[DFT-r2SCAN] Ba6Fe25S27 (barium iron sulfide) in P-4m2: formation enthalpy = -0.91 eV atom⁻¹
[DFT-r2SCAN] CsOH·2H2O in Pca2_1, (010) slab, terminated by O over H: γ_surf = 0.28 J/m^2
[r²SCAN with HSE06 band edges] K3Sm(PO4)2 in P21/m, O vacancy, site 2e at 0.94 0.25 0.9 (remark: further charges may be stable; By its imaginary polar vibration the perfect crystal would distort at 0 K, and these numbers are for the undistorted form): no. of unpaired e⁻ (charge +2) = 0.00, no. of unpaired e⁻ (charge +1) = 1, no. of unpaired e⁻ (charge 0) = 0.00
[DFT-HSE06] BaTa2O6 in P-31m, W on Ta's site: (+/0) defect level above the top of the valence band = 3.69 eV, (+/0) defect level below the bottom of the conduction band = 2.24 eV, (0/-) defect level above the top of the valence band = 4.52 eV, (0/-) defect level below the bottom of the conduction band = 1.42 eV, (-/2-) defect level above the top of the valence band = 5.21 eV, (-/2-) defect level below the bottom of the conduction band = 0.72 eV
[DFT-r2SCAN] hafnium oxide in Pca2_1, Zr_Hf-V_Hf (remark: Zr_Hf–v_Hf can rearrange into a lower defect; v_Hf can rearrange into a lower defect): binding energy Eb (> 0 is attractive) for Zr_Hf⁰ + V_Hf²⁻ → (Zr_Hf–V_Hf)²⁻ = 0.08 eV
[DFT-HSE06] CsH3P2O6 in P-1, (110) slab, terminated by H over O, from the bulk band edges: electron affinity (EA) = -0.48 eV
[r²SCAN with HSE06 band edges] A-type yttrium oxide, N_O defect, 1a site (0, 0, 0), most favorable growth conditions for the defect: formation energy E_f of the defect with charge +3 for a Fermi level at the top of the valence band = -2.44 eV, formation energy E_f of the defect with charge +2 for a Fermi level at the top of the valence band = -1.46 eV, formation energy E_f of the defect with charge 0 for a Fermi level at the top of the valence band = 1.70 eV, formation energy E_f of the defect with charge -1 for a Fermi level at the top of the valence band = 3.77 eV
[DFT-r2SCAN] BaLu2O4 (barium lutetium oxide) in Fd-3m, (311) slab, terminated by a half layer of Lu over 2 O, from the bulk band edges: electron affinity (EA) = 0.86 eV
[r²SCAN with HSE06 band edges] β-tellurium trioxide, Te_i defect, reservoirs: phases into which the host would decompose: formation energy E_f of the defect with charge +6 for a Fermi level at the top of the valence band = -5.61 eV, formation energy E_f of the defect with charge +5 for a Fermi level at the top of the valence band = -5.04 eV, formation energy E_f of the defect with charge +4 for a Fermi level at the top of the valence band = -4.45 eV
[r²SCAN+rVV10] ordered Ba0.25Sr0.75S in P4/mmm, (111) slab, terminated by a half layer of BaS over SrS: γ_surf = 0.64 J/m^2
[DFT-r2SCAN] β-Si3N4 in P63/m, interstitial H next to interstitial H: binding energy Eb (> 0 is attractive) for H_i⁺ + H_i⁺ → (H_i–H_i)²⁺ = -0.83 eV, binding energy Eb (> 0 is attractive) for H_i⁻ + H_i⁺ → (H_i–H_i)⁰ = 3.19 eV, binding energy Eb (> 0 is attractive) for H_i⁻ + H_i⁻ → (H_i–H_i)²⁻ = -0.36 eV
[DD-RSH-CAM] KBi4F13 (potassium bismuth fluoride) in I-4, H_i defect: (+/-) defect level above the top of the valence band = 6.23 eV, (+/-) defect level below the bottom of the conduction band = 2.42 eV